DFT results

crystal; symmetry; functional; theoretical energy band gap [eV]
monoclinic CaMoS4; C2/m, #12; hybrid DFT (HSE06); 1.90
triclinic Hg10TcSiSe4S8; P1, #1; r2SCAN+rVV10; 0.47
tetragonal NiCuH; P4/nmm, #129; hybrid DFT (HSE06); 0.00
tetragonal La2O2Te; I4/mmm, #139; DD-r2SCANH with spin-orbit coupling; 3.11
rhombohedral ScZr2B6; R-3m, #166; DFT (r2SCAN); 0.00
triclinic Y11AgNb3ReO28; P1, #1; DD-r2SCANH with spin-orbit coupling; 2.43
trigonal LiAcMg7Zn15N16; P3m1, #156; r2SCANh; 1.46
tetragonal YCuOTe; P4/nmm, #129; hybrid DFT (HSE06); 2.13